reaction Al(acac)I* → Al(acac)* + I* on Al-terminated θ-CuAl2(001), acac: acetylacetonate by harmonic transition-state theory on r²SCAN+rVV10//rev-vdW-DF2 (remark: the same calculation in rev-vdW-DF2 missed its lab check on barriers; the surface itself rearranges) → base-10 logarithm of the forward reaction rate constant in s⁻¹ at 200 °C 6.0, base-10 logarithm of the forward reaction rate constant in s⁻¹ at 300 °C 7.2, base-10 logarithm of the forward reaction rate constant in s⁻¹ at 400 °C 8.1, 300 °C reverse rate constant per site at unit coverages, log10(k/s⁻¹) 12.2